Computed values

Crystal  Space group  System  Functional  Remark  Result
In2Ga2PSb3  P3m1  (11-20) surface, 10.8 Å film  r2SCAN  -  surface energy 0.42 J/m^2
tetragonal tribarium silicate (Ba3SiO5)  I4/mcm, #140  cobalt atom occupying a silicon lattice site, substitution level 1/4  LDA+U  -  total spin moment m_s of the cell 5 μB; maximum spin magnetic moment on a single atom 3.036 μB
InAu2Sb  P-6m2  neutral In-on-Sb antisite, 32-atom cell, from the pure elements  r2SCAN  doubtful  ΔE_f -0.65 eV
tetragonal Ca3CuN2O  P4/mmm, #123  -  PBEsol  -  bulk elastic modulus 99 GPa
rhombohedral germanium diiodide (GeI2)  R-3m, #166  ultrathin sheet, 3 monolayers  r2SCAN+rVV10  -  cleavage energy 0.23 J/m^2
orthorhombic Ag3SeF2 (010)  Immm, #71  d_slab = 5.2 Å  PBEsol  -  surface energy 0.33 J/m^2
cubic ZrCo2Al (110)  Fm-3m, #225  d_slab = 4.2 Å  HSE06  -  density of states N(E) averaged over approximately E_F ± 0.2 eV 0.504 states/eV per atom; degree of spin polarisation around E_F -22.58 %; maximum spin magnetic moment on a single atom 1.505 μB
tetragonal Ti2Pd2InBi  I-42d, #122  -  HSE06  -  calculated VBM–CBM gap 0.66 eV
cubic barium tin oxide  -  calcium atom occupying a tin lattice site, substitution level 1/8  r2SCAN  doubtful  total spin moment m_s of the cell 2 μB
tetragonal CaAu2Si2 (100)  I4/mmm, #139  d_slab = 6.5 Å  r2SCAN+SOC  doubtful  density of states N(E) averaged over approximately E_F ± 0.2 eV 0.319 states/eV per atom
BaScAuTe3  P21/m  -  PET-MAD-S 1.6 (machine-learned potential)  -  Hill-averaged shear modulus G_H 19.05 GPa; Young's modulus (Voigt–Reuss–Hill average) 48.57 GPa; Poisson's ratio (Hill) 0.275; polycrystalline P-wave velocity 3.022 km s⁻¹; polycrystalline transverse sound velocity 1.685 km s⁻¹; Θ_D (elastic) 177.0 K
tetragonal WFePt2  I4/mmm, #139  -  MACE-MPA-0 (machine-learned potential)  -  ΔE_f -0.23 eV atom⁻¹